Gadolinium substituting for yttrium in YCuSe$_2$ (No. 10) (site 1a at 0 0 0, in the growth that favours it most) was studied in r²SCAN with HSE06 band edges, where its formation energy in the 0 charge state with the Fermi level at the valence band maximum equals 0.03 eV.
Niobium substituting for hafnium in Hf$_3$GeO$_8$ (No. 215) (in the growth that favours it most) was studied in r²SCAN with HSE06 band edges, where its formation energy in the +1 charge state with the Fermi level at the valence band maximum equals -3.00 eV, its formation energy in the 0 charge state with the Fermi level at the valence band maximum equals 0.43 eV and its formation energy in the -1 charge state with the Fermi level at the valence band maximum equals 5.58 eV.